DFT (PBEsol) run on BaMnPAs (I4/mmm), at 1 GPa finished: ΔV/V = -1.696 %
PBE+D3(BJ) run on MgSn3Cd2O6 (P4mm), at 1.5 GPa finished: ΔV/V = -4.286 %
DFT (PBEsol) run on Ba2CuTe3 (P-6), at 4 GPa finished: ΔV/V = -13.56 %
DFT (PBEsol) run on rhombohedral BiAlO3, at 10 GPa finished: ΔV/V = -6.002 %
r2SCAN meta-GGA run on NbMoN2 (P-6m2), at 10 GPa finished: ΔV/V = -2.781 %
DFT (PBE) run on Al3PAsSb (P3m1), at 8 GPa finished: ΔV/V = -9.687 %
rev-vdW-DF2 run on ScGe2SbTe5 (P3m1), at 6 GPa finished: ΔV/V = -10.16 %
DFT (PBEsol) run on ordered InCl0.75Br0.25 (P4/mmm), at 3 GPa finished: ΔV/V = -7.938 %